First-principles data

1. LiAgZnF₆ (space group P4₂nm): r2SCAN electron density of states mass 28 m_e, effective density of conduction states at 300 K 3.8e+21 per cm³, distance to the next conduction band of its spin 0.00 eV, hole mass 11 m_e, hole density of states mass 11 m_e, effective density of valence states at 300 K 9e+20 per cm³
2. Mn₂OF₃ (space group Cmcm): r2SCAN+U electron density of states mass 0.71 m_e, effective density of conduction states at 300 K 1.5e+19 per cm³, distance to the next conduction band of its spin 0.78 eV, distance to the conduction bottom of the other spin 2.59 eV, hole mass 2.2 m_e, hole density of states mass 5.0 m_e
3. NaSF₅ (space group Pnma): r2SCAN electron density of states mass 9.5 m_e, effective density of conduction states at 300 K 7.3e+20 per cm³, distance to the next conduction band 0.00 eV, hole mass 11 m_e, hole density of states mass 16 m_e, effective density of valence states at 300 K 1.6e+21 per cm³
4. CaGdO(BO₃) (space group Pnma): r2SCAN electron density of states mass 0.66 m_e, effective density of conduction states at 300 K 1.3e+19 per cm³, distance to the next conduction band of its spin 0.28 eV, hole mass 3.7 m_e, hole density of states mass 4.3 m_e, effective density of valence states at 300 K 2.2e+20 per cm³
5. Ag5Co2F12 (space group C2/m): r2SCAN+U electron density of states mass 23 m_e, effective density of conduction states at 300 K 2.9e+21 per cm³, distance to the next conduction band of its spin 0.00 eV, hole mass 4.5 m_e, hole density of states mass 5.5 m_e, effective density of valence states at 300 K 3.3e+20 per cm³
6. LiHgRhF₆ (space group P-31c): r2SCAN electron density of states mass 5.2 m_e, effective density of conduction states at 300 K 3e+20 per cm³, distance to the next conduction band 0.40 eV, hole mass 9.9 m_e, hole density of states mass 17 m_e, effective density of valence states at 300 K 1.7e+21 per cm³
7. KCuIF (space group P3m1): r2SCAN+rVV10 electron density of states mass 0.29 m_e, effective density of conduction states at 300 K 4e+18 per cm³, distance to the next conduction band 1.65 eV, hole mass 1.1 m_e, hole density of states mass 3.6 m_e, effective density of valence states at 300 K 1.7e+20 per cm³
8. Sr2Ti7O16 (space group R-3): r2SCAN electron density of states mass 18 m_e, effective density of conduction states at 300 K 1.9e+21 per cm³, distance to the next conduction band 0.00 eV, hole mass 3.3 m_e, hole density of states mass 5.0 m_e, effective density of valence states at 300 K 2.8e+20 per cm³
9. C₂₀H₁₅AuN₂Sn (space group C2/c): r2SCAN+rVV10 electron density of states mass 8.4 m_e, effective density of conduction states at 300 K 6.1e+20 per cm³, distance to the next conduction band 0.00 eV, hole mass 6.4 m_e, hole density of states mass 7.9 m_e, effective density of valence states at 300 K 5.6e+20 per cm³
10. MnPaSe₃ (space group Cmcm): r2SCAN electron density of states mass 12 m_e, effective density of conduction states at 300 K 1e+21 per cm³, distance to the next conduction band of its spin 0.03 eV, hole mass 1.9 m_e, hole density of states mass 2.2 m_e, effective density of valence states at 300 K 8.1e+19 per cm³
11. KLiSi2O5 (space group P21): r2SCAN electron density of states mass 0.51 m_e, effective density of conduction states at 300 K 9.1e+18 per cm³, distance to the next conduction band 2.20 eV, hole mass 18 m_e, hole density of states mass 21 m_e, effective density of valence states at 300 K 2.5e+21 per cm³
12. C₂₁H₂₁NO (space group P1): r2SCAN+rVV10 electron density of states mass 9.0 m_e, effective density of conduction states at 300 K 6.8e+20 per cm³, distance to the next conduction band 0.06 eV, hole mass 9.7 m_e, hole density of states mass 9.4 m_e, effective density of valence states at 300 K 7.3e+20 per cm³
13. Tl2GeAs2S6 (space group P-3): r2SCAN+rVV10 electron density of states mass 0.38 m_e, effective density of conduction states at 300 K 5.8e+18 per cm³, distance to the next conduction band 1.38 eV, hole mass 1.1 m_e, hole density of states mass 5.0 m_e, effective density of valence states at 300 K 2.8e+20 per cm³
14. FrRb₂At₃ (space group P-3m1): r2SCAN+rVV10 electron density of states mass 0.28 m_e, effective density of conduction states at 300 K 3.7e+18 per cm³, distance to the next conduction band 1.32 eV, hole mass 2.5 m_e, hole density of states mass 3.6 m_e, effective density of valence states at 300 K 1.7e+20 per cm³
15. CsHgAsO₄ (space group P-1): r2SCAN electron density of states mass 0.61 m_e, effective density of conduction states at 300 K 1.2e+19 per cm³, distance to the next conduction band 1.76 eV, hole mass 4.8 m_e, hole density of states mass 4.9 m_e, effective density of valence states at 300 K 2.7e+20 per cm³
16. CH6MnN10 (space group P21/c): r2SCAN+rVV10 electron density of states mass 3.5 m_e, effective density of conduction states at 300 K 1.7e+20 per cm³, distance to the next conduction band of its spin 0.00 eV, hole mass 5.4 m_e, hole density of states mass 7.8 m_e, effective density of valence states at 300 K 5.5e+20 per cm³